With HSE06, we obtain for Ti–V$_O$ pair (threefold O site) in polar-phase HfO$_2$ for Δμ(O) = −4.5 eV (remark: Fermi level 2 eV below the conduction edge) an E^f of 1.82 eV.